N-incorporated SiO₂ on 4H-SiC(112̄0), added C atom (bonded to 1 N at 1.56 Å and 3 C at 1.63 to 1.71 Å; 2.3 Å into the 4H-SiC from the interface) at C on Si's site (charge 0; 2.3 Å into the 4H-SiC from the interface) in a stack by HSE06 ΔSCF (remark: atoms' shifts narrowly missed their lab check; one small model of the interface) → C 1s binding energy shift with respect to the average in the interior of defect-free 4H-SiC 4.30 eV
ordered Hf₀.₅Zr₀.₅O₂ (Pc, #7), oxygen vacancy next to magnesium at the hafnium position (V_O–Mg_Hf), O site, CN = 2 Hf + 1 Zr, ⟨d⟩ = 2.11 Å, M = 0 μB (q = +2) and 1 μB (q = +1) by HISS (remark: a lower electronic state was found; one charge is never the lowest (negative U); one vibration describes it poorly; the carrier changes its orbital on the way; such barriers missed their lab check, and real ones can be far lower) → Marcus barrier for electron capture in charge state +2 0.03 eV
MoF6 adsorbed on bare GaN(10-10), coverage 1.01 per nm², intact by r2SCAN+rVV10 → E_def(surface) 1.41 eV, deformation energy of the adsorbate 4.45 eV, interaction energy between the deformed adsorbate and the deformed surface -8.79 eV, nonlocal vdW term of the adsorption energy -0.47 eV
GeS₂ glass, reaction Ge-S + HBr → Ge-Br + H-S of one molecule with one Ge-S bond, in the product, at one 2.14 Å Ge–S bond picked for a low product, with the attacked Ge bonded to 3 S, and the leaving S to 2 Ge at 104° to the bond by r2SCAN+rVV10 (remark: a learned potential made the glass; the molecule splits at another bond first; the attacked bond doesn't fully break) → distance between the attacked Ge and the leaving S 2.31 Å, internuclear distance r between the attacked germanium and the bromine of the attacking molecule 2.30 Å, Br–H distance (Br from the molecule, H the transferred atom) 3.31 Å, distance between the leaving-group sulfur and the transferring hydrogen 1.37 Å
amorphous In-Ga-Zn oxide (In:Ga:Zn = 3:2:1), In atom (neighbours O at 2.07, 2.11, 2.21, 2.21 and 2.29 Å; nearest metal Zn at 3.32 Å; 5.21 Å from the defect) at an O vacancy holding one H (charge 0; as H on metal; the missing O was bonded to 2 In, 1 Ga and 1 Zn; nearest metals Zn at 1.9 Å, Ga at 2.0 Å, In at 2.5 Å, In at 3.0 Å and In at 3.6 Å) by HSE06 on r2SCAN geometries (remark: a learned potential made the glass; it may ionize in a larger cell; this form is never the stable one in HSE06) → s-orbital spin population in the atom's PAW sphere 0.018 electrons, p component of the local spin magnetization in the PAW sphere 0.006 electrons, n_d↑ − n_d↓ in the atom's PAW sphere 0.001 electrons
Al(CH₂CHCH₂)I₂ on Al-terminated Ni₂Al₃(101̄1) by r2SCAN+rVV10//rev-vdW-DF2 (remark: the same calculation in rev-vdW-DF2 missed its lab check) → E_ads (negative if bound) -3.37 eV, ΔE_f [Al(s), CH₄(g), HI(g), H₂(g) reference] -1.63 eV
In-Ga-O in the amorphous phase (In:Ga at. ratio 1:1), O atom (bonded to 1 In and 2 Ga at 1.84 to 2.07 Å), undefected host, quenched structure no. 8 by LAK on r2SCAN geometries (remark: such values missed their lab check; a learned potential made the glass) → ¹⁷O quadrupolar coupling constant C_Q 5.61 MHz
bare Al(111), ordered monolayer of the thiol C11H24S (R-SH → RS* + ½ H2, R = undecyl), 4.15 molecules per nm², 2 per cell by BEEF-vdW on rev-vdW-DF2 geometries (remark: not checked against measurements) → work function of the bare surface 4.27 eV
β-Si3N4(0001) with 6.0 NH2 and 6.0 NH per nm², O atom (in a molecule with no bond to the surface; bonded to C and Si; accepting an H bond from N; one of 3 alike) of intact adsorbed SiPh(OMe)3, coverage 0.67 per nm² by PBEsol ΔSCF on r2SCAN+rVV10 geometries (remark: its lab check passed, but had no case like this) → O 1s binding energy (referenced to the vacuum level of the adsorbate-free surface, calibrated to one measured line) 537.11 eV
Al(CH₃)Cl₂(ads) → AlCl₂(ads) + CH₃(ads) on Al-terminated ZrAl3-type ZrAl₃(110) by RPBE//rev-vdW-DF2 (remark: this method puts whole depositions too far uphill) → reaction energy at infinite separation of the adsorbed species 0.23 eV
slab model of the orthorhombic Pca21 HfO₂ (010) surface (free-standing, 6 cation layers), polar axis c, 2×1 cell, bare, 2 Gd for Hf and 1 O vacancy per 53 Å² cell, dopants in the middle layers by r2SCAN+rVV10 (remark: not checked against measurements; includes the doped film's leaving its phase) → mean Gd ECoN 6.9, average Gd–ligand distance in the first coordination shell 2.296 Å, average Bader effective charge of Gd 2.10 e, minimum Gd–Gd separation 3.54 Å, smallest separation between gadolinium and a vacant oxygen site 2.18 Å, average change in bond vectors far from the dopants 0.28 Å
silanol-terminated SiO₂ (α-cristobalite, (101) face) with 4.9 single ≡Si–OH sites per nm², C atom (bonded to 3 H and C; one of 4 alike) of intact adsorbed Zr(OEt)4, θ = 0.61 nm⁻² by r2SCAN ΔSCF on r2SCAN+rVV10 geometries (remark: not checked against measurements) → core-level C 1s binding-energy shift (relative to C bonded to 3 H and C in gaseous Zr(OEt)4) -0.16 eV, initial-state part of the C 1s shift (relative to C bonded to 3 H and C in gaseous Zr(OEt)4) 0.37 eV, final-state (screening) part of the C 1s shift (relative to C bonded to 3 H and C in gaseous Zr(OEt)4) -0.53 eV
monoclinic HfO₂, space group P21/c, doped with erbium (6.25% of cation sites) and containing 1.56% compensating oxygen vacancies, in-plane lattice fixed to the polar phase's (001) plane at +2% biaxial strain, most stable orientation of this phase, one Hf₃₀Er₂O₆₃ special quasirandom structure by r2SCAN+rVV10 (remark: not checked against measurements) → relative energy with respect to the ferroelectric Pca2_1 film -67.8 meV per formula unit
Ru(0001) (clean surface), C atom (in C3H9Si; bonded to 3 H and Si, and to Ru of the surface; one of 2 alike) of the adsorbed product of the step SiMe3(NMe2) → SiMe3* + NMe2*, θ = 0.99 nm⁻² by r2SCAN on r2SCAN+rVV10 geometries (remark: the product may have lower forms) → ground-state partial charge on C from Bader analysis -0.79 e, Bader charge of C with the core hole (hole charge included) -1.39 e, adsorbate Bader electron gain in the core-hole state (overstates charge transfer) 0.64
In-Zn-O in the amorphous phase (In:Zn at. ratio 1:1), O atom (bonded to 2 In and 2 Zn; 2.98 Å from the defect) at interstitial H (charge -1; as H on metal; nearest metals In at 1.8 Å, In at 1.9 Å, Zn at 2.9 Å, Zn at 3.0 Å and Zn at 3.2 Å) by r²SCAN (remark: such values missed their lab check; a learned potential made the glass; usually not the lowest form at this charge) → ¹⁷O quadrupolar coupling constant C_Q 3.50 MHz, asymmetry parameter η of the electric field gradient tensor 0.32
aqueous cleavage of the Si-H bond of SiH-H on an edge of a ten-atom cage cut from silicon and capped with H, as on a (100) face (a cluster model of silicon) by water (helped by H3PO4), with 3 extra water molecules treated explicitly, 1 mol L⁻¹ etchant, direct pathway involving no adduct by r2SCAN-D4/SMD//B3LYP-D4 (remark: this method missed its lab check; the change with temperature is unreliable) → log10 of the reaction rate per bond in 1/s from the Eyring equation at 80 °C with 1 M etchant -7.6, log10 of the reaction rate per bond in 1/s from the Eyring equation at 160 °C with 1 M etchant -5.8
amorphous InGaZnO_x (In/Ga/Zn molar ratio 1/4/1), O atom (neighbours Ga at 1.81 Å (which has 4 O), Zn at 1.89 Å (4 O), Zn at 1.98 Å (5 O)), undefected host, quenched structure no. 5 by r²SCAN (remark: not checked against measurements; a learned potential made the glass) → O 1s XPS binding energy shift (initial-state approximation) referenced to the mean of all O sites in the defect-free film -0.44 eV
α-alumina (R3̄c, #167), nitrogen at the oxygen position next to chlorine at the oxygen position (N_O–Cl_O), charge +1, spin 1/2, about C1 symmetry, nucleus: Al with 5 O at 1.85 to 2.00 Å and 1 N at 1.91 Å, 1.91 Å from the atom with the most spin by HSE → quadrupole coupling constant C_Q(²⁷Al) -5.52 MHz, η_Q 0.66, spin density integrated over the atom's Voronoi cell 0.003 electrons, s-orbital spin population in the atom's PAW sphere -0.002 electrons, integrated p spin density inside the atomic PAW sphere -0.002 electrons, atomic d spin population ρ_d (PAW sphere) 0.002 electrons
orthorhombic (Pca2_1) ZrO₂(001) ferroelectric capacitor with W(110) electrodes at zero bias, 8 cation planes thick, bcc W strained to fit the film, abrupt single-domain model, polarization counted from cubic fluorite, with 1/2 O removed for each outermost cation at its top interface by r2SCAN+rVV10 (remark: not checked against measurements) → up-minus-down polarization difference in n-type SBH, averaged over both electrodes -0.20 eV, ΔE (P_up state minus P_down state) 0.21 J/m^2, V_top for equally stable P↑ and P↓ states (first order) -0.19 V
ZrSi₂ (zirconium disilicide) (Cmcm, #63), manganese diffusing by the vacancy mechanism, on Zr's site, paired with a Zr vacancy, axes c < a < b by RPBE on r2SCAN geometries (remark: the same calculation in r2SCAN missed its lab check) → activation energy of diffusion at a fixed vacancy concentration 3.59 eV
polar orthorhombic (Pca21) ZrO₂ with Ba on 6.25% of the cation sites and W on 6.25% of the cation sites, fully relaxed, one Zr₂₈Ba₂W₂O₆₄ SQS, uniform switching through the tetragonal P4_2/nmc structure by DFT-LDA (remark: the same calculation in r2SCAN+rVV10 missed its lab check; probably an upper bound; the tetragonal structure is distorted; real films switch at far lower fields) → forward intrinsic coercive field (maximum-slope estimate from the switching path) 11.1 MV/cm, backward-switching intrinsic E_c, from the steepest gradient of the energy–polarization path 9.1 MV/cm
beta-gallium oxide, antimony at the gallium position (Sb_Ga), Ga sublattice position coordinated by 6 O atoms, mean separation 2.00 Å, total spin magnetization 1 μB (charge state +1), 0 μB (charge state 0) by HSE (remark: one charge is never the lowest (negative U); such energies were too low in their lab check) → vertical photoionization energy for electron emission from charge state 0 2.10 eV
Ru substituting for Al at the Σ5 (310)[001] symmetric tilt grain boundary in θ-CuAl2, GB solute coverage = 1.1 atoms nm⁻² by GGA-PBEsol (remark: not checked against measurements; may include another fault beside the boundary) → E_seg (best site, relative to the matching site in bulk CuAl₂, negative if bound) -0.71 eV
interstitial O near the interface of amorphous Al2O3 on monolayer MoS2, 0.4 Å into the monolayer MoS2 from interface 1, bonded to 1 S at charge 0, bonded to 2 Al + 1 H at charge -2, Fermi level at the VBM of monolayer MoS2, against O2 molecules by HISS (remark: one site in one model; the defect moves or rebonds away from this site; its depth differs with its charge; not checked against measurements) → E^f (q = -1) 3.32 eV, E^f (q = -2) 4.69 eV
reaction HfHCpCl2* → HfHCl2* + (Cp)* on Hf/N-terminated HfN(100) by harmonic transition-state theory on RPBE//rev-vdW-DF2 (remark: DFT didn't follow the whole path) → log10 k_fwd (s⁻¹) at 200 °C -2.7, log10 k_fwd (s⁻¹) at 300 °C 0.1, log10 k_fwd (s⁻¹) at 400 °C 2.1, log10 of the backward rate constant in site⁻¹ s⁻¹ at 300 °C and unit coverages 6.1
the gas-phase ligand exchange MoCp2Cl2 + BH3 → MoHCp2Cl + BH2Cl by transition-state theory with Eckart tunneling on ωB97M-V//ωB97X-D3(BJ) (remark: not checked against measurements) → log10 k at 100 °C (high-pressure limit, k in cm³ molecule⁻¹ s⁻¹) -20.6, log10 k at 200 °C (high-pressure limit, k in cm³ molecule⁻¹ s⁻¹) -19.2, log10 k at 300 °C (high-pressure limit, k in cm³ molecule⁻¹ s⁻¹) -18.2, log10 k at 400 °C (high-pressure limit, k in cm³ molecule⁻¹ s⁻¹) -17.5
metathesis reaction ZrHCl₃ + SiH₄ → ZrH₂Cl₂ + SiH₃Cl in the gas phase by transition-state theory with Eckart tunneling on r2SCAN-D4//ωB97X-D3(BJ) (remark: not checked against measurements) → log10 k at 100 °C (high-pressure limit, k in cm³ molecule⁻¹ s⁻¹) -27.4, log10 k at 200 °C (high-pressure limit, k in cm³ molecule⁻¹ s⁻¹) -24.4, log10 k at 300 °C (high-pressure limit, k in cm³ molecule⁻¹ s⁻¹) -22.4, log10 k at 400 °C (high-pressure limit, k in cm³ molecule⁻¹ s⁻¹) -21.1
OH-terminated amorphous Ta₂O₅ (4.7 OH nm⁻²), N atom (in C7H12NOZr; bonded to 2 C and Zr) of the adsorbed product of the step O-Zr(C5H5)(NMe2)2* + H2O → O-Zr(C5H5)(NMe2)(OH)* + HNMe2 (earlier: ZrCp(NMe2)3 binds at O-H and loses NMe2 as HNMe2), θ = 0.79 nm⁻² by HSE06 ΔSCF on r2SCAN+rVV10 geometries (remark: not checked against measurements; one small patch, and a learned potential made the glass; the surface is metastable, as it has a lower form; the product may have lower forms) → shift in N 1s binding energy from N bonded to 2 C and Zr in gas-phase ZrCp(NMe2)3 (mean over 3 atoms) -0.17 eV
monoclinic zirconia, yttrium at the zirconium position next to carbon at the oxygen position (Y_Zr–C_O), ground-state configuration in each charge state by HSE (remark: not checked against measurements) → (+2/0) charge transition level above the VBM 3.21 eV, pressure coefficient of ε(+2/0) − E_V 14 meV/GPa, pressure coefficient of the (+2/0) transition level relative to the conduction band, as depth below the CBM -18 meV/GPa
monoclinic hafnium oxide (P2₁/c, #14), interstitial lithium next to strontium at the hafnium position (Liᵢ–Sr_Hf), μ_tot(q = 0) = 1 μB, μ_tot(q = -1) = 0 μB, q = -1 in a metastable atomic configuration by HSE (remark: one charge is never the lowest (negative U); such values missed their lab check) → effective phonon energy at charge 0, 0/-1 configuration coordinate 23 meV, relaxation energy in charge state -1, from the equilibrium geometry of charge state 0 1.66 eV, Huang–Rhys S of the final charge state -1 after a vertical transition at the geometry of charge state 0 60, effective phonon energy at charge -1, 0/-1 configuration coordinate 24 meV, emission linewidth at 0 K for electron capture by the 0 charge state 0.57 eV
interstitial H in non-crystalline In-Sn oxide of metal ratio In:Sn = 9:1 by DD-PBE0 (remark: a learned potential made the glass; not checked against measurements; some of its traps are shallow in r2SCAN, and may ionise in a larger cell) → standard deviation across sites of the energy of a hydroxyl next to two trapped electrons relative to the hydride in charge state -1 0.69 eV
unmodified silver (111), ordered monolayer of the thiol C7H8S (R-SH → RS* + ½ H2, R = benzyl), packing density 3.47 molecules/nm², 1 per supercell by BEEF-vdW on rev-vdW-DF2 geometries (remark: this kind of calculation missed its lab check; without the metal adatoms that real thiolates bind; such changes were mostly too negative) → ΔWF upon coating -0.69 eV